Simulation summary

orthorhombic Fe2LaAsN(100) slab [Cmcm], 5.8 Å slab | GGA-PBEsol (remark: doubtful) | work function: 3.81 eV
fluorite-type CuAl2(111) slab, 9.9 Å slab | GGA-PBEsol | work function: 4.22 eV
orthorhombic NiPdGeSi(100) slab [Pmn2_1], 6.7 Å slab | GGA-PBE | work function: 4.47 eV
orthorhombic CrB(001) slab, 7.2 Å slab | GGA-PBEsol | work function: 4.83 eV [experiment: CrB (Cmcm): work function = 3 eV (thermionic emission)]
W6Mo [C2/m], (110) surface, 4.3 Å film | GGA-PBEsol | work function: 4.65 eV
trigonal CuNiSb2(10-10) slab [P-3m1], 14.0 Å slab | r²SCAN | work function: 4.58 eV
monoclinic ordered PdGe0.5Si0.5(100) slab [P2_1], 4.9 Å slab | GGA-PBE | work function: 4.42 eV
orthorhombic ZrSi2(001) slab [Cmcm], 11.0 Å slab | GGA-PBEsol | work function: 4.30 eV [experiment: ZrSi2 (Cmcm): work function = 4.1 eV]